Within ωB97X-D3(BJ), the reactant-side complex (gas-phase ligand exchange, Co(CH2CHCH2)(CO)3 + BH3 → CoH(CO)3 + BH2CH2CHCH2) (singlet) is found to have a ΔS(298 K, 1 bar) relative to separated reactants of -148.4 J/(mol K), a length of the additional Co-B bond between the two reactants of 2.33 Å, a Mayer bond order of the extra cobalt–boron bond connecting the two reactant fragments of 0.29, a length of the additional C-B bond between the two reactants of 1.54 Å, a Mayer bond order of the extra carbon–boron bond connecting the two reactant fragments of 0.92 and a net Hirshfeld charge on the first reactant moiety of 0.19 e.
Within transition-state theory on rev-vdW-DF2//r²SCAN+rVV10, the reaction Si3H8(g) + H* → Si2H5* + SiH4(g) (exchange with a surface group; the molecule's Si atom gives one of its own H atoms to the leaving group, and takes the surface's) at a surface Ge atom on H-passivated Ge(110) (1.36 nm² cell) (remark: not checked against measurements) is found to have a log10 of the reaction rate per free site in s⁻¹ from the gas at 1 Torr and 300 °C of -10.4, a log10 of the reaction rate per free site in s⁻¹ from the gas at 1 Torr and 400 °C of -8.7, a log10 of the reaction rate per free site in s⁻¹ from the gas at 1 Torr and 500 °C of -7.4, a log10 of the rate constant in s⁻¹ from the adsorbed state at 300 °C of -1.8, a log10 of the rate constant in s⁻¹ from the adsorbed state at 400 °C of 0.3 and a log10 of the rate constant in s⁻¹ from the adsorbed state at 500 °C of 1.8.